Compound, Method, ΔBE(N 1s) [eV]
O-bridged dimer NC-Si-O-Si-F, "VASP (PBE, initial state)", -0.89